DFT results

r2SCAN+rVV10 gives β-Si3N4(0001) with 6.0 NH2 and 6.0 NH per nm², after replacing 2.0 NH2 per nm² by F (1.50 nm² cell) an E_HOMO of the slab's top half (vs. vacuum level) of -4.89 eV and a conduction band edge of the slab's upper half on the absolute (vacuum) scale of -0.53 eV. r2SCAN+rVV10 gives a rearranged configuration of clean monoclinic HfO2(001) after HCl adsorption at 2.8 molecules/nm² (1.05 nm² supercell) an E_HOMO of the slab's top half (vs. vacuum level) of -7.97 eV and a conduction band edge of the slab's upper half on the absolute (vacuum) scale of -3.22 eV. HSE06//r2SCAN+rVV10 gives hydroxylated α-Al2O3(0001), with 15.3 bridging OH per nm², after replacing 0.7 OH per nm² by F (1.37 nm² cell) an E_HOMO of the slab's top half (vs. vacuum level) of -6.65 eV and a conduction band edge of the slab's upper half on the absolute (vacuum) scale of -0.64 eV. r2SCAN+rVV10 gives AlN(10-10), with one OH on each top Al and one H on each top N, after replacing 1.1 OH per nm² by Cl (0.93 nm² supercell) (remark: the starting surface has a lower form) an E_HOMO of the slab's top half (vs. vacuum level) of -7.26 eV and a conduction band edge of the slab's upper half on the absolute (vacuum) scale of -2.15 eV. HSE06//r2SCAN+rVV10 predicts that initially bare Si0.5Ge0.5(100), with buckled dimers (p(2×2)), after adsorbing 6.5 Br per nm² (1.23 nm² supercell) (remark: one random arrangement of the alloy; r2SCAN+rVV10 missed its lab check on level shifts) has an E_HOMO of the slab's top half (vs. vacuum level) of -6.25 eV and a conduction band edge of the slab's upper half on the absolute (vacuum) scale of -4.59 eV. HSE06//r2SCAN+rVV10 predicts that H-terminated Si(110) (one H per top Si atom) with 0.8 H per nm² replaced by Cl (1.25 nm² supercell) (remark: r2SCAN+rVV10 missed its lab check on level shifts) has an E_HOMO of the slab's top half (vs. vacuum level) of -5.23 eV and a conduction band edge of the slab's upper half on the absolute (vacuum) scale of -3.59 eV. r2SCAN+rVV10 predicts that initially clean bixbyite In2O3(111) after adsorption of 0.6 HBr/nm² (1.78 nm² supercell) has an E_HOMO of the slab's top half (vs. vacuum level) of -6.63 eV and a conduction band edge of the slab's upper half on the absolute (vacuum) scale of -5.04 eV. HSE06//r2SCAN+rVV10 predicts that initially clean amorphous InGaZnO4 after adsorption of 3.4 HBr/nm² (1.16 nm² supercell) (remark: a rebuilt layer, which a real surface needn't reach; one patch of a glass that a learned potential made) has an E_HOMO of the slab's top half (vs. vacuum level) of -7.65 eV and a conduction band edge of the slab's upper half on the absolute (vacuum) scale of -4.58 eV. HSE06//r2SCAN+rVV10 predicts that the initially bare MgO(100) surface at HCl coverage of 8.5 nm⁻² (1.41 nm² supercell) (remark: a rebuilt layer, which a real surface needn't reach) has an E_HOMO of the slab's top half (vs. vacuum level) of -8.43 eV and a conduction band edge of the slab's upper half on the absolute (vacuum) scale of -2.33 eV.